{"compound": "AgBC4N4 (silver tetracyanoborate)", "space_group": "P-43m", "system": "at a pressure of 6 GPa", "method": "vdW-DF-cx", "remark": "doubtful", "electron effective mass [m_e]": 2.98}